Calculated properties

Formula & Case & Functional & Remark & Result \\
\hline
clean β-Si$_{3}$N$_{4}$(0001) surface & surface Si atom (bonded to 3 N, and to F of the adsorbate; 0.2 Å below the adsorbate-free surface's top heavy atom; one of 3 alike) beside reacted NF3 (split into N (on N) and 3 × F (on Si)), areal coverage of 0.67 per square nanometer & PBEsol ΔSCF on r2SCAN+rVV10 geometries & its lab check passed, but had no case like this; the surface is metastable, as it has a lower form; other products may be lower & Si 2p3/2 core-level binding energy (CLBE, from the surface's pre-adsorption vacuum level, aligned to one measured peak) 107.23 eV; Si 2p3/2 BE shift from the substrate signal 0.51 eV \\
F-terminated Si(100)-(2×1) (one F per dimer atom) & surface Si atom (bonded to 3 Si, and to I of the adsorbate; 1.5 Å below the adsorbate-free surface's top heavy atom) beside reacted SiH2I2 (split into FH2ISi (with F from the slab, with no bond to the surface) and I (on Si)), areal coverage of 0.85 per square nanometer & PBEsol ΔSCF on r2SCAN+rVV10 geometries & its lab check passed, but had no case like this; other products may be lower & Si 2p3/2 core-level binding energy (CLBE, from the surface's pre-adsorption vacuum level, aligned to one measured peak) 106.21 eV; Si 2p3/2 BE shift from the substrate signal 0.58 eV \\
clean (100) surface of TiN & Si atom (in H6NSi2; bonded to 3 H and N; one of 2 alike) of the adsorbed product of the step SiH3(NSi2H6) → SiH3* + NSi2H6*, areal coverage of 0.86 per square nanometer & RPBE ΔSCF on r2SCAN+rVV10 geometries & its lab check passed, but had no case like this; the program warned about the relaxation's electronic state; the product may have lower forms & Si 2p3/2 binding energy (referenced to the Fermi level, calibrated to one measured line) 101.62 eV \\
bare TiSi$_{2}$ (001) substrate (C54 phase) & surface Si atom (bonded to 2 Si and 4 Ti, and to C of the adsorbate; 0.1 Å above the adsorbate-free surface's top heavy atom) beside intact adsorbed CF3, areal coverage of 0.64 per square nanometer & r2SCAN ΔSCF on r2SCAN+rVV10 geometries & its lab check passed, but had no case like this; the thin slab distorts; the surface is metastable, as it has a lower form & Si 2p3/2 binding energy (referenced to the Fermi level, calibrated to one measured line) 99.47 eV; Si 2p3/2 BE shift from the substrate signal 0.50 eV; Si 2p3/2 initial-state shift vs. the substrate line 0.44 eV; Si 2p3/2 final-state shift vs. the substrate line 0.06 eV \\